| Formula | Theory | Remark | Result |
|---|---|---|---|
| P63/mmc Zr3Al3C5(0001) on P4/nmm SrHCl(001) | r2SCAN+rVV10 with HSE06 band edges | this method failed a lab check: a barrier's change between two metals on one substrate | ΦBn 0.876 eV; ΦBp 4.17 eV |
| Fm-3m Ir(110) on Cmc21 ZrGeTe4(010) | r2SCAN+rVV10 | - | shortest film–substrate distance 2.58 Å; interfacial dipole energy 0.614 eV |
| amorphous SiO2/HfO2 with a mixed-oxide dipole layer (50% Ce, 50% Mg) | r2SCAN | a learned potential made the glass | ΔVt -0.422 V; thickness added by the inserted layer 2.21 Å |
| YCo5(0001)/BaMg2Bi2(0001) stack | r2SCAN+rVV10 | this method failed a lab check: work of separation | work of separation 2.53 J m-2 |